Calculations on monoclinic C21H14NOP (No. 4) with r2SCAN+rVV10 yield an energy of formation of -0.01 eV per atom.

Calculations on trigonal Eu1 O8 Tc2 (No. 164) with r2SCAN+rVV10 yield an energy of formation of -1.97 eV per atom.

Calculations on perovskite PrMnO3 with r2SCAN yield an energy of formation of -2.94 eV per atom.

With r2SCAN+rVV10, we obtain for Cd4Te3Se (P-43m) an energy of formation of -0.56 eV per atom.